Simulation summary

| compound | system | functional | mixing enthalpy ΔH_mix with respect to Bi2Sb4Se2Te7 and Bi2As4Se2Te7 in the same 2D structure [meV/atom] |
|---|---|---|---|
| Bi2SbAs3Se2Te7 | nanosheet | PET-OMat-S (machine-learned potential) | -4.237 |
| Bi2Sb3AsSe2Te7 | sheet | GGA-PBE | 5.595 |
| Bi2Sb2As2Se2Te7 | nanosheet | GGA-PBE | 0.426 |